Computed values

compound	space group	case	theory	result
PtYMgGe2	I-4m2	-	OFR2	mean density of states in a window of roughly ±0.2 eV centred on EF 0.205 states/eV per atom
VSb2	I4/mcm	-3% biaxial strain in the (110) plane, other dimensions held	LDA	mean density of states in a window of roughly ±0.2 eV centred on EF 0.749 states/eV per atom; strain energy 34.21 meV atom⁻¹; average in-plane normal stress (+ tensile, − compressive) -10.37 GPa